{"formula": "tetragonal Fe₂CoZn", "sg": "P4/mmm", "xc": "DFT-r2SCAN", "unscreened plasma energy of free electrons [eV]": 5.07, "least unscreened plasma energy over polarisations [eV]": 4.80, "lowest plasmon [eV]": 15.53, "plasmonic quality −ε1/ε2 at 633 nm": 0.51, "sunlight absorbed by an opaque piece [%]": 34, "daylight through a 10 nm film [%]": 22}
{"formula": "La3Ag11", "sg": "Immm", "xc": "DFT-r2SCAN", "unscreened plasma energy of free electrons [eV]": 3.54, "least unscreened plasma energy over polarisations [eV]": 3.00, "lowest plasmon [eV]": 9.03, "plasmonic quality −ε1/ε2 at 633 nm": 0.73, "sunlight absorbed by an opaque piece [%]": 34, "daylight through a 10 nm film [%]": 37}